At the r²SCAN level, a mercury dopant on a gold site (site 3 of 4) in intermetallic Au9CuIn2 in P4/mmm (1/18 substitution) shows a ΔE_sub of 0.56 eV.